First-principles data

Task: estimate the GFN1-xTB (tight binding) result for an isolated sheet of W2SSe3.
Answer: me* 0.46 m₀

Q: What does RPBE give for hexagonal ScTaSbP in P-6m2 (ordered, space group P-6m2, 5% unlike pairs) (remark: doubtful: it includes the strain energy of another functional's geometry)?
A: The total energy with respect to the P-6m2 configuration with 30% unlike-atom pairs is 7.099 meV atom⁻¹.

Task: estimate the GGA-PBEsol result for tetragonal GeBiSbSe4 in I-4m2 (at 2 GPa).
Answer: cell parameter a 5.656 Å, c lattice constant 11.03 Å, mass density 6.770 g/cc, mean distance to the closest neighbouring atom 2.775 Å, shortest Ge–X distance (X in the first shell) 2.710 Å and longest center-to-vertex distance in the Ge coordination polyhedron 2.832 Å

Q: What does GGA-PBEsol give for rhombohedral LiVSe2 in R-3m (at 6 GPa)?
A: The DOS(EF) is 1.296 states/eV per atom, the mean magnitude of the group velocity on the Fermi surface is 0.976 10⁵ m/s, the spin polarisation of the electronic states near the Fermi level is 95.57 % and the largest on-site spin moment is 1.784 Bohr magnetons.